According to r²SCAN, WMo2 (P-1) (+3% biaxial strain in the (010) plane) has an a-axis lattice constant of 2.823 Å, a unit cell dimension b of 5.133 Å, a c-axis length of 7.076 Å, a ρ_calc of 12.77 g/cc, an average nearest-neighbor distance ⟨dNN⟩ of 2.683 Å and a shortest bond length from Mo to its first coordination sphere of 2.681 Å. At the HSE level, In3Al2P5 (I-4m2) shows an a-axis lattice constant of 4.048 Å, a c-axis length of 28.66 Å, a ρ_calc of 3.913 g/cc and an average nearest-neighbor distance ⟨dNN⟩ of 2.465 Å. According to HSE, ZrTiGe2O8 (Immm) (at 5 GPa) has an a-axis lattice constant of 5.917 Å, a unit cell dimension b of 6.376 Å, a c-axis length of 6.502 Å, a ρ_calc of 5.582 g/cc, an average nearest-neighbor distance ⟨dNN⟩ of 1.907 Å and a shortest bond length from O to its first coordination sphere of 1.883 Å. According to r2SCAN+D3(BJ), Ti3S2Se4 (P3m1) has an a-axis lattice constant of 3.489 Å, a c-axis length of 17.85 Å, a ρ_calc of 4.621 g/cc, an average nearest-neighbor distance ⟨dNN⟩ of 2.486 Å, a shortest bond length from Se to its first coordination sphere of 2.534 Å and a distance from Se to its farthest first-shell neighbor of 2.561 Å. According to r²SCAN, CsCaH2F (P4/mmm) has an a-axis lattice constant of 4.587 Å, a c-axis length of 4.519 Å, a ρ_calc of 3.388 g/cc and an average nearest-neighbor distance ⟨dNN⟩ of 2.465 Å. At the r²SCAN level, MgHgTe2 (P3m1) (at 2 GPa) shows an a-axis lattice constant of 4.545 Å, a c-axis length of 7.399 Å, a ρ_calc of 6.022 g/cc, an average nearest-neighbor distance ⟨dNN⟩ of 2.769 Å, a shortest bond length from Hg to its first coordination sphere of 2.805 Å and a distance from Hg to its farthest first-shell neighbor of 2.810 Å. According to r²SCAN, In3Ga2P2Sb3 (R3m) (-0.5% uniaxial strain along [0001]) has an a-axis lattice constant of 4.337 Å, a c-axis length of 53.13 Å, a ρ_calc of 5.245 g/cc, an average nearest-neighbor distance ⟨dNN⟩ of 2.609 Å, a shortest bond length from Sb to its first coordination sphere of 2.632 Å and a distance from Sb to its farthest first-shell neighbor of 2.813 Å. According to r²SCAN, In5GaAs3PSb2 (P1) (-2.4% biaxial strain in the (010) plane) has an a-axis lattice constant of 6.003 Å, a unit cell dimension b of 6.301 Å, a c-axis length of 9.476 Å, a ρ_calc of 5.581 g/cc, an average nearest-neighbor distance ⟨dNN⟩ of 2.565 Å and a shortest bond length from Ga to its first coordination sphere of 2.405 Å. According to GGA-PBEsol, LaLuCo2Si2 (Imma) has an a-axis lattice constant of 5.443 Å, a unit cell dimension b of 5.450 Å, a ρ_calc of 7.649 g/cc, an average nearest-neighbor distance ⟨dNN⟩ of 2.494 Å and an average distance d_avg from La to the 18 nearest atoms of 3.420 Å. According to r²SCAN, MnFe2Co3 (P4/mmm) (-2.4% biaxial strain in the (110) plane) has an a-axis lattice constant of 2.827 Å, a c-axis length of 8.350 Å, a ρ_calc of 8.552 g/cc, an average nearest-neighbor distance ⟨dNN⟩ of 2.388 Å, a shortest bond length from Co to its first coordination sphere of 2.370 Å and a distance from Co to its farthest first-shell neighbor of 2.906 Å. According to GGA-PBEsol, Ag3CuIn2 (Pm) has an a-axis lattice constant of 3.094 Å, a unit cell dimension b of 4.607 Å, a c-axis length of 7.478 Å, a ρ_calc of 9.819 g/cc, an average nearest-neighbor distance ⟨dNN⟩ of 2.828 Å and an average distance d_avg from Cu to the 12 nearest atoms of 2.884 Å. According to HSE, Ge3Si5 (R3m) (+0.8% uniaxial strain along [0001]) has an a-axis lattice constant of 3.902 Å, a c-axis length of 38.59 Å, a ρ_calc of 3.509 g/cc, an average nearest-neighbor distance ⟨dNN⟩ of 2.387 Å, a shortest bond length from Si to its first coordination sphere of 2.365 Å and a distance from Si to its farthest first-shell neighbor of 2.421 Å. At the r2SCAN+rVV10 level, PtSSe (C2/m) shows an a-axis lattice constant of 11.55 Å, a unit cell dimension b of 3.601 Å, a c-axis length of 6.245 Å, a ρ_calc of 7.930 g/cc, an average nearest-neighbor distance ⟨dNN⟩ of 2.424 Å and a cell angle beta (conventional cell) of 99.28 deg. At the HSE level, LiSrCuF6 (P312) shows an a-axis lattice constant of 5.149 Å, a c-axis length of 5.203 Å, a ρ_calc of 3.783 g/cc, an average nearest-neighbor distance ⟨dNN⟩ of 1.962 Å, a shortest bond length from F to its first coordination sphere of 1.884 Å and a distance from F to its farthest first-shell neighbor of 2.025 Å. At the r²SCAN level, Hg2Zn3S2Te3 (Imm2) shows an a-axis lattice constant of 4.227 Å, a unit cell dimension b of 4.265 Å, a c-axis length of 30.22 Å, a ρ_calc of 6.366 g/cc and an average nearest-neighbor distance ⟨dNN⟩ of 2.556 Å. At the HSE level, GaAlAsSb (Pmc2_1) (-0.5% biaxial strain in the (100) plane) shows an a-axis lattice constant of 4.192 Å, a unit cell dimension b of 7.187 Å, a c-axis length of 6.837 Å, a ρ_calc of 4.731 g/cc, an average nearest-neighbor distance ⟨dNN⟩ of 2.511 Å and a shortest bond length from Sb to its first coordination sphere of 2.630 Å.